r2SCAN run on Mg2TiSn (space group P4/mmm) finished: imaginary part of the interband dielectric function at 0.5 eV = 15, imaginary part of the interband dielectric function at 0.75 eV = 13, imaginary part of the interband dielectric function at 1 eV = 17, imaginary part of the interband dielectric function at 1.25 eV = 22, imaginary part of the interband dielectric function at 1.5 eV = 30, imaginary part of the interband dielectric function at 2 eV = 22
r2SCAN run on SrSn2 (space group P-3m1, trigonal) finished: imaginary part of the interband dielectric function at 3 eV = 23, imaginary part of the interband dielectric function at 5 eV = 5.5
r2SCAN run on Sr2Ir4SnSb3 (space group P-4m2, tetragonal) finished: imaginary part of the interband dielectric function at 3 eV = 7.1, imaginary part of the interband dielectric function at 5 eV = 6.3
r2SCAN run on NbW3Be8 (space group P3m1, trigonal) finished: imaginary part of the interband dielectric function at 0.5 eV = 35, imaginary part of the interband dielectric function at 0.75 eV = 36, imaginary part of the interband dielectric function at 1 eV = 36, imaginary part of the interband dielectric function at 1.25 eV = 40, imaginary part of the interband dielectric function at 1.5 eV = 32, imaginary part of the interband dielectric function at 2 eV = 27